Simulation summary

crystal, symmetry, case, functional, remark, result
Fe₄Pt, I4/m, dilute Al impurity, r2SCAN, it replaces Fe, ΔH_soln (at solute saturation) 0.89 eV; relaxation volume ΔV_rel 1.0 Å³ per solute atom; magnetic moment of the solute atom -0.1 μ_B
Ca₅Ir₃O₁₂, P6̄2m, dilute Cu impurity, r2SCAN, it replaces Ir, ΔH_soln (at solute saturation) 0.54 eV; relaxation volume ΔV_rel 0.1 Å³ per solute atom; magnetic moment of the solute atom -0.2 μ_B
B2 FeCo, Pm3̄m, dilute Mg impurity, r2SCAN, it replaces Fe, ΔH_soln (at solute saturation) 0.26 eV; relaxation volume ΔV_rel 2.8 Å³ per solute atom
Hf₂PdSb₃, P4̄m2, dilute Si impurity, r2SCAN, it replaces Pd, ΔH_soln (at solute saturation) -0.46 eV; relaxation volume ΔV_rel -2.6 Å³ per solute atom
YNi2Ge2, I4/mmm, dilute Nb solute, r2SCAN, it replaces Y, ΔH_soln (at solute saturation) 1.19 eV; relaxation volume ΔV_rel -10.7 Å³ per solute atom
CaGa₄, C2/m, dilute Cu impurity, r2SCAN, it replaces Ga, ΔH_soln (at solute saturation) -0.05 eV; relaxation volume ΔV_rel -7.5 Å³ per solute atom
Y3Pd2Si3, Cmcm, dilute As solute, r2SCAN, it replaces Si, ΔH_soln (at solute saturation) 0.74 eV; relaxation volume ΔV_rel 0.8 Å³ per solute atom
HfAl4C4, P-3m1, dilute Zr solute, r2SCAN, it replaces Hf, ΔH_soln (at solute saturation) 0.06 eV; relaxation volume ΔV_rel 1.2 Å³ per solute atom
Mn₃Pd₅, Cmmm, dilute P impurity, r2SCAN, it replaces Mn, ΔH_soln (at solute saturation) 0.71 eV; relaxation volume ΔV_rel -3.0 Å³ per solute atom
CaPdIn, Pnma, dilute Y impurity, r2SCAN, it replaces Ca, ΔH_soln (at solute saturation) 0.09 eV; relaxation volume ΔV_rel -2.5 Å³ per solute atom
tetragonal SrRuO₃, I4/mcm, dilute nitrogen at the oxygen position, r2SCAN, -, ΔH_soln (at solute saturation) 0.64 eV; relaxation volume ΔV_rel -0.4 Å³ per solute atom
Co₂B, I4/mcm, dilute vanadium at the cobalt position, r2SCAN, -, ΔH_soln (at solute saturation) 0.86 eV; relaxation volume ΔV_rel 2.3 Å³ per solute atom; magnetic moment of the solute atom 0.3 μ_B
LiTbGe, P6̄2m, dilute Ta impurity, r2SCAN, it replaces Li; 4f moments left out, ΔH_soln (at solute saturation) 1.46 eV; relaxation volume ΔV_rel 4.9 Å³ per solute atom; magnetic moment of the solute atom 0.9 μ_B
L12 ScAl3, Pm-3m, dilute Au solute, r2SCAN, it replaces Al, ΔH_soln (at solute saturation) 0.05 eV; relaxation volume ΔV_rel 0.9 Å³ per solute atom
V₃CP, Cmcm, dilute Ti impurity, r2SCAN, it replaces V, ΔH_soln (at solute saturation) 0.35 eV; relaxation volume ΔV_rel 2.8 Å³ per solute atom
ThPtGa, P6̄2m, dilute Cu impurity, r2SCAN, it replaces Ga, ΔH_soln (at solute saturation) 0.20 eV; relaxation volume ΔV_rel -2.6 Å³ per solute atom
HfMn₆Ge₆, P6/mmm, dilute boron at the germanium position, r2SCAN, -, ΔH_soln (at solute saturation) 1.89 eV; relaxation volume ΔV_rel -9.8 Å³ per solute atom
TiVMn₂, P4/mmm, dilute Al impurity, r2SCAN, it replaces V, ΔH_soln (at solute saturation) 0.16 eV; relaxation volume ΔV_rel 5.5 Å³ per solute atom
Ti₃Se₄, C2/m, dilute Fe impurity, r2SCAN, it replaces Ti, ΔH_soln (at solute saturation) 0.54 eV; relaxation volume ΔV_rel -2.0 Å³ per solute atom; magnetic moment of the solute atom 3.2 μ_B
Pd₁₆S₇, I4̄3m, dilute zirconium at the palladium position, r2SCAN, -, ΔH_soln (at solute saturation) 0.14 eV; relaxation volume ΔV_rel 7.3 Å³ per solute atom
MoB, I41/amd, dilute Hf solute on Mo's site, r2SCAN, -, ΔH_soln (at solute saturation) 0.38 eV; relaxation volume ΔV_rel 3.9 Å³ per solute atom
Cu3Au-type Mn₃Ge, -, dilute boron at the germanium position, r2SCAN, -, ΔH_soln (at solute saturation) 2.24 eV; relaxation volume ΔV_rel -10.5 Å³ per solute atom; magnetic moment of the solute atom 0.1 μ_B
δ-TaN, Fm-3m, dilute W solute, r2SCAN, it replaces Ta, ΔH_soln (at solute saturation) 1.75 eV; relaxation volume ΔV_rel -1.0 Å³ per solute atom
MnP-type NiGe, -, dilute Bi impurity, r2SCAN, it replaces Ge, ΔH_soln (at solute saturation) 1.38 eV; relaxation volume ΔV_rel 11.7 Å³ per solute atom